Computed values

Compound & Symmetry & Method & Remark & Total magnetic moment per atom [μB per atom] \\
\hline
Co4Ga & P-1 & r2SCAN & the magnetic order is undecided & 1.35 \\